Computed values

compound & symmetry & case & functional & remark & result & experiment \\
\hline
tetragonal Y$_2$Rh$_5$As$_2$ & P4/mmm, #123 & silver incorporated on the rhodium sublattice (Ag$_{Rh}$) (14-fold site), 1-in-20 replacement & r²SCAN & - & density of states N(E) averaged over approximately E$_F$ ± 0.4 eV 0.442 states/eV per atom & - \\
LaScGa2 & Fm-3m & - & r²SCAN & - & density of states N(E) averaged over approximately E$_F$ ± 0.4 eV 0.508 states/eV per atom & - \\
SrLaRu2Ge2 & P4mm & neutral Sr vacancy, 24-atom cell & HSE & - & density of states N(E) averaged over approximately E$_F$ ± 0.4 eV 0.399 states/eV per atom & - \\
tetragonal BaNbAs & P4/nmm, #129 & neutral oxygen at an interstitial site (O$_{i}$), calculated in a cell of 24 atoms & r2SCAN+D3(BJ) & - & density of states N(E) averaged over approximately E$_F$ ± 0.4 eV 0.389 states/eV per atom & - \\
cubic Mn$_7$Fe & Fm$\bar{3}$m, #225 & vanadium incorporated on the manganese sublattice (next to 12 Mn), 1-in-28 replacement & GGA-PBEsol & - & density of states N(E) averaged over approximately E$_F$ ± 0.4 eV 1.393 states/eV per atom & - \\
trigonal Ba$_3$ScBi$_2$O$_9$ & P$\bar{3}$m1, #164 & - & HSE & - & density of states N(E) averaged over approximately E$_F$ ± 0.4 eV 0.083 states/eV per atom & - \\
monoclinic Mg$_3$YRhNi$_7$ & Cm, #8 & - & GGA-PBEsol & - & density of states N(E) averaged over approximately E$_F$ ± 0.4 eV 0.920 states/eV per atom & - \\
monoclinic SrMgPtGa$_2$ & C2, #5 & barium incorporated on the strontium sublattice (Ba$_{Sr}$), 1-in-5 replacement & GGA-PBEsol & - & density of states N(E) averaged over approximately E$_F$ ± 0.4 eV 0.503 states/eV per atom & - \\
HfW2TiSi4 & Pm & Sb substituting for Si (site 1 of 4), 1 in 16 & HSE & - & density of states N(E) averaged over approximately E$_F$ ± 0.4 eV 0.236 states/eV per atom & - \\
tetragonal W$_4$Rh$_5$Zn & P4/mmm, #123 & silver incorporated on the rhodium sublattice (Ag$_{Rh}$) (site 2 of 3), doped with 20% silver & GGA-PBEsol & - & density of states N(E) averaged over approximately E$_F$ ± 0.4 eV 0.587 states/eV per atom & - \\
B8 AlP & - & iridium incorporated on the aluminum sublattice (Ir$_{Al}$), doped with 6.25% iridium & GGA-PBEsol & - & density of states N(E) averaged over approximately E$_F$ ± 0.4 eV 0.153 states/eV per atom & - \\
tetragonal PdZnIn$_4$ & P4/mmm, #123 & thallium incorporated on the indium sublattice (Tl$_{In}$), 1-in-16 replacement & r2SCAN+SOC & - & density of states N(E) averaged over approximately E$_F$ ± 0.4 eV 0.320 states/eV per atom & - \\
rhombohedral Sr$_3$LaNi$_8$ & R3m, #160 & - & r²SCAN & - & density of states N(E) averaged over approximately E$_F$ ± 0.4 eV 0.728 states/eV per atom & - \\
L10 NiFe & - & - & rMS-RPBEl & - & density of states N(E) averaged over approximately E$_F$ ± 0.4 eV 0.641 states/eV per atom; spin polarisation near the Fermi level -49.43 %; highest spin moment of any atom 2.774 Bohr magnetons & Fe0.5Ni0.5 (alloy, Fm-3m): ordered moment 2.54 μB (single crystal, for Fe, 300 K, disordered, neutron scattering) \\
trigonal Rh$_5$Co$_8$Ni$_3$ & P3m1, #156 & iron incorporated on the cobalt sublattice (Fe$_{Co}$) (site 4 of 8), doped with 12.5% iron & GGA-PBEsol & - & density of states N(E) averaged over approximately E$_F$ ± 0.4 eV 1.212 states/eV per atom; spin polarisation near the Fermi level -21.03 %; total spin moment m$_s$ of the cell 17.42 Bohr magnetons; highest spin moment of any atom 2.476 Bohr magnetons & - \\
tetragonal In$_4$Ga$_3$AlSe$_8$ & P$\bar{4}$2m, #111 & neutral gallium vacancy (V$_{Ga}$) (site 3 of 3), calculated in a cell of 32 atoms & HSE & - & density of states N(E) averaged over approximately E$_F$ ± 0.4 eV 0.305 states/eV per atom & - \\
cubic ZrRu$_2$Sn & Fm$\bar{3}$m, #225 & silicon incorporated on the tin sublattice (Si$_{Sn}$), 1-in-8 replacement & OFR2 & - & density of states N(E) averaged over approximately E$_F$ ± 0.4 eV 0.229 states/eV per atom & - \\
monoclinic Ta$_2$W$_3$MoN$_6$ & Cm, #8 & - & GGA-PBEsol & - & density of states N(E) averaged over approximately E$_F$ ± 0.4 eV 0.453 states/eV per atom & - \\
monoclinic SnSi$_7$C$_2$ & Cm, #8 & - & GGA-PBEsol & - & density of states N(E) averaged over approximately E$_F$ ± 0.4 eV 0.089 states/eV per atom & - \\
rhombohedral Mg$_4$Ag$_3$ & R$\bar{3}$, #148 & neutral silver vacancy (V$_{Ag}$), calculated in a cell of 28 atoms & GGA-PBEsol & doubtful & density of states N(E) averaged over approximately E$_F$ ± 0.4 eV 0.331 states/eV per atom & - \\
trigonal Ta$_2$NbV$_2$N$_5$ & P3m1, #156 & neutral nitrogen vacancy (Vac$_{N}$) (site 4 of 5), calculated in a cell of 40 atoms & r²SCAN & doubtful & density of states N(E) averaged over approximately E$_F$ ± 0.4 eV 0.201 states/eV per atom; spin polarisation near the Fermi level 29.07 %; total spin moment m$_s$ of the cell 0.988 Bohr magnetons; highest spin moment of any atom 0.675 Bohr magnetons & - \\
trigonal TaNbN$_2$ & P3m1, #156 & titanium incorporated on the niobium sublattice (Ti$_{Nb}$) (site 4 of 4), doped with 25% titanium & r2SCAN+SOC & - & density of states N(E) averaged over approximately E$_F$ ± 0.4 eV 0.238 states/eV per atom & - \\
rhombohedral Pt$_3$Cu$_4$ & R3, #146 & neutral copper vacancy (V$_{Cu}$) (site 1 of 2), calculated in a cell of 28 atoms & HSE & - & density of states N(E) averaged over approximately E$_F$ ± 0.4 eV 0.468 states/eV per atom & - \\
rhombohedral Mg$_3$La$_2$Zn$_3$ & R3m, #160 & - & HSE & - & density of states N(E) averaged over approximately E$_F$ ± 0.4 eV 0.356 states/eV per atom & - \\